First-principles data

C16H8Br2As2O2 (space group P2_1/c)
functional: rVV10
remark: doubtful: the cells may differ in a second way, such as a distortion that only some of them made, so their differences needn't come from the stated change
cell volume per atom: 12.1 Å^3/atom

GaInRh4Fe2 (space group P4/mmm)
functional: PBEsol+SOC
N(E) within ~0.2 eV of E_F: 0.609 states/eV per atom
maximum spin magnetic moment on a single atom: 3.142 μB
highest atom-resolved orbital moment m_L in absolute value: 0.073 μB

TlLaSe2 (space group R-3m)
functional: mBJ
calculated direct gap E_g,dir: 2.092 eV

Hg7O3Cl2 (space group Pbcm), +2% biaxial strain in the (001) plane
functional: CHGNet 0.3.0 (machine-learned potential)
strain energy: 0.902 meV atom⁻¹
mean in-plane normal stress in the tension-positive convention: 0.250 GPa

C50H60N4S2 (space group P-1)
functional: rVV10
remark: doubtful: the cell isn't fully relaxed; without LO-TO splitting
highest-frequency Γ mode without LO–TO splitting: 3116 1/cm

Al4CoCdO8 (space group F-43m)
functional: r2SCAN+rVV10
directional harmonic mean hole mass ⟨1/m_h*⟩⁻¹: 4.394 m₀
maximum spin magnetic moment on a single atom: 2.553 μB

Na3AlF6 (space group I4/mmm)
functional: rSCAN
remark: doubtful
directional harmonic mean hole mass ⟨1/m_h*⟩⁻¹: 5.550 m₀

Ru2BC (space group P-6m2)
functional: hybrid DFT (HSE06)
remark: doubtful: the average over energy may be far from the value at the Fermi level itself, and can even change the other way
N(E) within ~0.4 eV of E_F: 0.246 states/eV per atom

Ca5B3O9F (space group Cm)
functional: DFT (r2SCAN)
CBM effective mass: 0.59 m₀

HfTe5 (space group Cmcm), [001] axis strained uniaxially by +3%
functional: rev-vdW-DF2
strain energy: 5.201 meV atom⁻¹
stress along the uniaxial loading direction (positive for tension): 1.737 GPa

Al2Fe5Cr (space group I4/mmm), [001] axis strained uniaxially by -2.4%
functional: MS1
N(E) within ~0.2 eV of E_F: 0.385 states/eV per atom
spin polarisation in the vicinity of the Fermi level: 75.78 %
maximum spin magnetic moment on a single atom: 2.497 μB

Co3Al4 (space group I4/mmm), +1.5% biaxial strain in the (001) plane, other dimensions held
functional: DFT (r2SCAN)
remark: doubtful
strain energy: 5.457 meV atom⁻¹
mean in-plane normal stress in the tension-positive convention: 4.578 GPa

Sn8AuPt3 (space group R-3)
functional: PET-MAD-S 1.6 (machine-learned potential)
formation energy: -0.29 eV atom⁻¹

NbBiSn2O6 (space group R3)
functional: AK13
CBM effective mass: 2.37 m₀

TlGeSbBr6 (space group P312)
functional: DFT-LDA
remark: doubtful: it includes the strain energy of another functional's geometry
formation energy: -0.86 eV atom⁻¹

pyrochlore Pt2Lu2O7
functional: mBJ
directional harmonic mean hole mass ⟨1/m_h*⟩⁻¹: 1.787 m₀

Pb4Ge3Sn (space group Cmm2)
functional: LAK
remark: doubtful: it includes the strain energy of another functional's geometry
formation energy: 0.19 eV atom⁻¹

Ag2MgBaAs2O8 (space group P-3)
functional: DFT (r2SCAN)
formation energy: -1.79 eV atom⁻¹

Li2CaPbCl6 (space group R3), +3% uniaxial strain along [0001], other dimensions held
functional: r2SCAN-L
remark: doubtful
directional harmonic mean hole mass ⟨1/m_h*⟩⁻¹: 2.914 m₀

Ni7Cr (space group Fm-3m)
functional: DFT (PBEsol)
magnetization M: 0.59 Bohr magnetons per atom

CrMgRbCl6 (space group P312), ferromagnetic configuration
functional: DFT (PBEsol)
maximum spin magnetic moment on a single atom: 2.825 μB

Ga3B5N7P (space group P3m1)
functional: SevenNet-0 (machine-learned potential)
remark: without LO-TO splitting
highest-frequency Γ mode without LO–TO splitting: 1171 1/cm

Co4YBaP4 (space group P4/mmm), 3 GPa
functional: DFT (r2SCAN)
bulk modulus B: 132 GPa

SrAsH (space group R3m), +1.5% biaxial strain in the (0001) plane, other dimensions held
functional: r2SCAN+rVV10
CBM effective mass: 0.38 m₀